DFT results

When MoOCl4(ads) on Si-terminated t-MoSi2(112) (Mo precoverage = 19.4 nm⁻²) (1.24 nm² cell) is calculated with rev-vdW-DF2 (remark: this method missed its lab check on clean surfaces; the surface itself rearranges; the layer rearranges into a lower form than its reference; an adsorbed state may be short-lived; it may split as it lands), the adsorption energy ΔE_ads (exothermic negative) is -7.77 eV.
When C on Ge's site next to N on Ge's site in diamond-cubic Ge (Fd-3m) (at the measured lattice, charge -1) is calculated with DFT-r2SCAN, the average Bader charge of 3 Ge atoms 2.8 Å from the defect center is 0.51 e, the average Bader charge of 3 Ge atoms 2.9 Å from the defect center is 0.45 e, the average Bader charge of 2 Ge atoms 4.0 Å from the defect center is -0.01 e, the average Bader charge of 3 Ge atoms 5.0 Å from the defect center is -0.02 e, the average Bader charge of 3 Ge atoms 5.1 Å from the defect center is -0.01 e and the average Bader charge of 2 Ge atoms 5.9 Å from the defect center is -0.01 e.